K2P2O5F2 (C2/c, #15) by r2SCAN meta-GGA => fluorine 2p occupation number per atom 5.5, F 2p-band center vs. VBM (occupied states) -5.20 eV
Cu5Te6 (C2/m, #12) by r2SCAN meta-GGA => copper 3d occupation number per atom 9.7, band center ε_3d − EF of occupied Cu states -3.12 eV, tellurium 5s occupation number per atom 1.9, band center ε_5s − EF of occupied Te states -11.52 eV, tellurium 5p occupation number per atom 4.4, band center ε_5p − EF of occupied Te states -3.19 eV
LaRhIrSb2 (P4/nmm, #129) by r2SCAN meta-GGA => lanthanum 5d occupation number per atom 2.2, band center ε_5d − EF of occupied La states -2.57 eV, lanthanum 4f occupation number per atom 0.2, band center ε_4f − EF of occupied La states -1.83 eV, rhodium 4d occupation number per atom 8.5, band center ε_4d − EF of occupied Rh states -2.56 eV
BaAg4In6 (P-6m2, #187) by r2SCAN meta-GGA => indium 5p occupation number per atom 2.2, band center ε_5p − EF of occupied In states -3.24 eV
InGaMo2O8 (P-3m1, #164) by r²SCAN+U => gallium 4p occupation number per atom 0.7, Ga 4p-band center vs. VBM (occupied states) -5.29 eV, molybdenum 4d occupation number per atom 3.4, Mo 4d-band center vs. VBM (occupied states) -4.52 eV, oxygen 2p occupation number per atom 4.8, O 2p-band center vs. VBM (occupied states) -2.94 eV
KLiY2Te4 (Cmcm) by r²SCAN+rVV10 => potassium 3p occupation number per atom 6.0, K 3p-band center vs. VBM (occupied states) -13.56 eV, yttrium 4d occupation number per atom 1.8, tellurium 5s occupation number per atom 1.7, Te 5s-band center vs. VBM (occupied states) -10.23 eV, tellurium 5p occupation number per atom 4.8
Rb4ThO4 (C2/m, #12) by r2SCAN meta-GGA => rubidium 4p occupation number per atom 5.9, Rb 4p-band center vs. VBM (occupied states) -10.74 eV, thorium 6d occupation number per atom 1.5, Th 6d-band center vs. VBM (occupied states) -1.79 eV, thorium 5f occupation number per atom 0.7, Th 5f-band center vs. VBM (occupied states) -0.85 eV
Ca6In2ON (Fm-3m) by r2SCAN meta-GGA => indium 5s occupation number per atom 1.6, band center ε_5s − EF of occupied In states -5.24 eV, indium 5p occupation number per atom 3.4, band center ε_5p − EF of occupied In states -0.90 eV, oxygen 2p occupation number per atom 5.4, band center ε_2p − EF of occupied O states -4.02 eV